Calculated properties

Compound	System	Method	Remark	Result
amorphous-phase Ga2O3	O atom (bonded to 3 Ga; 2.56 Å from the defect) at interstitial H (charge +1; as a hydroxyl; nearest metals Ga at 2.2 Å, Ga at 2.3 Å, Ga at 2.6 Å, Ga at 2.9 Å and Ga at 2.9 Å)	HSE06 on r²SCAN geometries	such values missed their lab check; a learned potential made the glass; includes a lasting rearrangement of the glass	NQCC C_Q for ¹⁷O 5.21 MHz
low-density amorphous InGaZnO4 (4.75 g/cm³)	O atom (neighbours Zn at 1.94 Å (which has 4 O), Zn at 1.95 Å (4 O), Zn at 2.04 Å (4 O), In at 2.23 Å (3 O); 3.5 Å from the defect) at an O vacancy holding one H (charge -1; as H on metal; the missing O was bonded to 1 In, 1 Ga and 1 Zn; nearest metals In at 1.7 Å, Zn at 1.8 Å, Ga at 2.3 Å, In at 3.7 Å and In at 4.2 Å)	DFT (r2SCAN)	such values missed their lab check; a learned potential made the glass; metals trap two of the electrons, and in HSE06 such forms are almost never as stable as charge +1	NQCC C_Q for ¹⁷O -2.10 MHz; electric field gradient asymmetry parameter 0.15
a-In–Ga–Zn–O with cation ratio In:Ga:Zn = 4:2:3	O atom (bonded to 1 In, 1 Ga and 1 Zn; 3.74 Å from the defect) at an O vacancy (charge +2; the missing O was bonded to 1 Ga and 2 Zn; nearest metals Zn at 2.0 Å, Ga at 2.1 Å, Zn at 2.3 Å, In at 3.5 Å and Ga at 3.6 Å)	LAK on r²SCAN geometries	such values missed their lab check; a learned potential made the glass; the sign means little, as η is near 1	NQCC C_Q for ¹⁷O 4.50 MHz
amorphous indium zinc oxide with an atomic In:Zn ratio of 1:1	O atom (bonded to 2 In and 1 Zn at 1.91 to 2.10 Å), defect-free, melt-quenched sample 4	LAK on r²SCAN geometries	such values missed their lab check; a learned potential made the glass	NQCC C_Q for ¹⁷O 3.57 MHz
a-In–Ga–Zn–O with cation ratio In:Ga:Zn = 1:3:2	O atom (bonded to 1 In and 2 Ga at 1.86 to 2.05 Å), defect-free, melt-quenched sample 5	LAK on r²SCAN geometries	such values missed their lab check; a learned potential made the glass	NQCC C_Q for ¹⁷O 4.42 MHz
a-In–Ga–Zn–O with cation ratio In:Ga:Zn = 2:3:1	O atom (bonded to 1 In, 1 Ga and 1 Zn at 1.86 to 2.04 Å), defect-free, melt-quenched sample 2	HSE06 on r²SCAN geometries	such values missed their lab check; a learned potential made the glass	NQCC C_Q for ¹⁷O 5.17 MHz
a-In–Ga–Zn–O with cation ratio In:Ga:Zn = 1:1:2	O atom (neighbours Ga at 1.87 Å (which has 4 O), In at 2.09 Å (6 O), Zn at 2.12 Å (4 O), In at 2.29 Å (6 O); 3.66 Å from the defect) at interstitial H (charge -1; as H on metal; nearest metals Ga at 1.6 Å, Zn at 2.1 Å, Ga at 2.6 Å, Zn at 2.7 Å and Ga at 3.1 Å)	DFT (r2SCAN)	such values missed their lab check; a learned potential made the glass; usually not the lowest form at this charge	NQCC C_Q for ¹⁷O 2.43 MHz; electric field gradient asymmetry parameter 0.79
a-In–Ga–Zn–O with cation ratio In:Ga:Zn = 1:3:6	O atom (bonded to 1 Ga and 3 Zn; 2.85 Å from the defect) at interstitial H (charge -1; as H on metal; nearest metals Zn at 1.6 Å, Zn at 1.7 Å, Zn at 2.7 Å, Zn at 3.0 Å and Zn at 3.0 Å)	LAK on r²SCAN geometries	such values missed their lab check; a learned potential made the glass; usually not the lowest form at this charge; the sign means little, as η is near 1	NQCC C_Q for ¹⁷O 1.85 MHz
amorphous In-Ga-Zn oxide (In:Ga:Zn = 3:1:2)	O atom (bonded to 2 In and 1 Ga; 2.75 Å from the defect) at interstitial H (charge +1; as a hydroxyl; nearest metals Zn at 2.4 Å, In at 2.5 Å, Ga at 2.6 Å, Ga at 2.9 Å and In at 2.9 Å)	LAK on r²SCAN geometries	such values missed their lab check; a learned potential made the glass; includes a lasting rearrangement of the glass	NQCC C_Q for ¹⁷O 4.90 MHz
a-In–Ga–Zn–O with cation ratio In:Ga:Zn = 2:1:1	O atom (bonded to 2 In and 2 Ga at 1.89 to 2.45 Å), defect-free, melt-quenched sample 3	r²SCAN with semicore states	such values missed their lab check; a learned potential made the glass	NQCC C_Q for ¹⁷O 3.15 MHz
amorphous In-Ga-Zn oxide (In:Ga:Zn = 5:1:6)	O atom (bonded to 4 Zn; 2.62 Å from the defect) at an O vacancy (charge 0; the missing O was bonded to 1 In, 1 Ga and 2 Zn; nearest metals Ga at 1.7 Å, In at 1.8 Å, Zn at 1.9 Å, Zn at 2.8 Å and Zn at 2.9 Å)	LAK on r²SCAN geometries	such values missed their lab check; a learned potential made the glass	NQCC C_Q for ¹⁷O -2.18 MHz
amorphous indium zinc oxide with an atomic In:Zn ratio of 2:1	O atom (bonded to 4 In; 2.82 Å from the defect) at an O vacancy holding one H (charge -1; as H on metal; the missing O was bonded to 3 In; nearest metals In at 1.5 Å, In at 2.1 Å, In at 2.4 Å, Zn at 2.4 Å and In at 3.6 Å)	LAK on r²SCAN geometries	such values missed their lab check; a learned potential made the glass; it may ionize in a larger cell; metals trap two of the electrons, and in HSE06 such forms are almost never as stable as charge +1; includes a lasting rearrangement of the glass	NQCC C_Q for ¹⁷O 1.82 MHz
amorphous gallium zinc oxide with an atomic Ga:Zn ratio of 1:1	O atom (neighbours Ga at 1.82 Å (which has 4 O), Ga at 1.94 Å (3 O), Ga at 1.96 Å (5 O); 2.8 Å from the defect) at an O vacancy (charge 0; the missing O was bonded to 3 Ga; nearest metals Ga at 1.5 Å, Ga at 1.7 Å, Ga at 2.7 Å, Zn at 3.1 Å and Zn at 3.2 Å)	LAK on r²SCAN geometries	such values missed their lab check; a learned potential made the glass	NQCC C_Q for ¹⁷O 5.67 MHz; electric field gradient asymmetry parameter 0.42
amorphous gallium zinc oxide with an atomic Ga:Zn ratio of 1:5	O atom (bonded to 1 Ga and 2 Zn; 2.84 Å from the defect) at interstitial H (charge -1; as H on metal; nearest metals Ga at 1.6 Å, Zn at 2.0 Å, Zn at 2.8 Å, Zn at 2.9 Å and Zn at 3.1 Å)	DFT (r2SCAN)	such values missed their lab check; a learned potential made the glass; usually not the lowest form at this charge; includes a lasting rearrangement of the glass	NQCC C_Q for ¹⁷O 3.28 MHz; electric field gradient asymmetry parameter 0.35
amorphous indium gallium oxide with an atomic In:Ga ratio of 3:1	O atom (bonded to 3 In; 3.46 Å from the defect) at an O vacancy (charge +2; the missing O was bonded to 3 In; nearest metals In at 2.3 Å, In at 2.4 Å, In at 2.5 Å, In at 2.8 Å and Ga at 3.7 Å)	DFT (r2SCAN)	such values missed their lab check; a learned potential made the glass	NQCC C_Q for ¹⁷O 4.79 MHz; electric field gradient asymmetry parameter 0.28
a-In–Ga–Zn–O with cation ratio In:Ga:Zn = 1:2:1	O atom (bonded to 2 In and 1 Ga at 1.79 to 2.20 Å), defect-free, melt-quenched sample 1	HSE06 on r²SCAN geometries	such values missed their lab check; a learned potential made the glass	NQCC C_Q for ¹⁷O 5.79 MHz
amorphous In-Ga oxide (In:Ga = 1:5)	O atom (bonded to 3 Ga at 1.81 to 1.97 Å), defect-free, quenched sample 1	HSE06 on r²SCAN geometries	such values missed their lab check; a learned potential made the glass	NQCC C_Q for ¹⁷O 5.65 MHz
a-In–Ga–Zn–O with cation ratio In:Ga:Zn = 2:2:1	O atom (bonded to 2 In, 1 Ga and 1 Zn at 1.87 to 2.37 Å), defect-free, melt-quenched sample 8	r²SCAN with semicore states	such values missed their lab check; a learned potential made the glass	NQCC C_Q for ¹⁷O 1.43 MHz
amorphous In-Ga oxide (In:Ga = 1:2)	O atom (bonded to 3 Ga; 3.38 Å from the defect) at an O vacancy holding one H (charge +1; as H on metal; the missing O was bonded to 1 In and 3 Ga; nearest metals Ga at 2.1 Å, Ga at 2.1 Å, In at 2.2 Å, Ga at 2.4 Å and Ga at 3.2 Å)	DFT (r2SCAN)	such values missed their lab check; a learned potential made the glass	NQCC C_Q for ¹⁷O 3.87 MHz; electric field gradient asymmetry parameter 0.34
amorphous In-Ga-Zn oxide (In:Ga:Zn = 1:1:4)	O atom (bonded to 2 In, 1 Ga and 1 Zn; 2.97 Å from the defect) at an O vacancy (charge +2; the missing O was bonded to 1 In and 3 Zn; nearest metals Zn at 2.0 Å, Zn at 2.3 Å, In at 2.4 Å, Zn at 2.6 Å and Zn at 3.3 Å)	HSE06 on r²SCAN geometries	such values missed their lab check; a learned potential made the glass	NQCC C_Q for ¹⁷O 2.60 MHz
amorphous indium zinc oxide with an atomic In:Zn ratio of 1:3	O atom (bonded to 1 In and 3 Zn; 3.50 Å from the defect) at an O vacancy (charge 0; the missing O was bonded to 1 In and 3 Zn; nearest metals Zn at 1.7 Å, In at 1.9 Å, Zn at 2.1 Å, Zn at 2.4 Å and Zn at 3.2 Å)	HSE06 on r²SCAN geometries	such values missed their lab check; a learned potential made the glass; it may ionize in a larger cell	NQCC C_Q for ¹⁷O 3.60 MHz
amorphous In-Ga-Zn oxide (In:Ga:Zn = 4:1:1)	O atom (bonded to 4 In; to 3 In without the defect; 3.09 Å from the defect) at interstitial H (charge +1; as a hydroxyl; nearest metals In at 2.6 Å, In at 2.6 Å, In at 2.7 Å, In at 3.2 Å and In at 3.5 Å)	LAK on r²SCAN geometries	such values missed their lab check; a learned potential made the glass; the structure isn't a minimum in HSE06	NQCC C_Q for ¹⁷O 2.81 MHz
a-In–Ga–Zn–O with cation ratio In:Ga:Zn = 10:1:1	O atom (bonded to 3 In at 2.00 to 2.18 Å), defect-free, melt-quenched sample 1	r²SCAN with semicore states	such values missed their lab check; a learned potential made the glass	NQCC C_Q for ¹⁷O 3.78 MHz
amorphous indium zinc oxide with an atomic In:Zn ratio of 1:2	O atom (bonded to 1 In and 3 Zn; 2.93 Å from the defect) at an O vacancy (charge +2; the missing O was bonded to 1 In and 3 Zn; nearest metals In at 2.3 Å, Zn at 2.4 Å, Zn at 2.5 Å, Zn at 2.7 Å and Zn at 3.3 Å)	HSE06 on r²SCAN geometries	such values missed their lab check; a learned potential made the glass	NQCC C_Q for ¹⁷O -2.21 MHz
a-In–Ga–Zn–O with cation ratio In:Ga:Zn = 3:1:1	O atom (bonded to 3 In and 1 Ga; 3.31 Å from the defect) at interstitial H (charge -1; as H on metal; nearest metals Ga at 1.6 Å, Ga at 2.1 Å, Ga at 3.1 Å, In at 3.2 Å and In at 3.2 Å)	LAK on r²SCAN geometries	such values missed their lab check; a learned potential made the glass; usually not the lowest form at this charge	NQCC C_Q for ¹⁷O 2.60 MHz
a-In–Ga–Zn–O with cation ratio In:Ga:Zn = 2:1:3	O atom (bonded to 1 In and 3 Zn; 3.72 Å from the defect) at an O vacancy holding two H (charge +2; as one H on metal and a hydroxyl; the missing O was bonded to 1 In and 2 Zn; nearest metals Zn at 1.9 Å, In at 2.2 Å, Zn at 2.4 Å, In at 3.1 Å and Zn at 3.6 Å)	HSE06 on r²SCAN geometries	such values missed their lab check; a learned potential made the glass	NQCC C_Q for ¹⁷O 4.48 MHz
amorphous-phase In2O3	O atom (bonded to 4 In; 2.60 Å from the defect) at interstitial H (charge +1; as a hydroxyl; nearest metals In at 2.5 Å, In at 2.6 Å, In at 2.9 Å, In at 3.1 Å and In at 3.3 Å)	HSE06 on r²SCAN geometries	such values missed their lab check; a learned potential made the glass; the structure isn't a minimum in HSE06	NQCC C_Q for ¹⁷O -2.51 MHz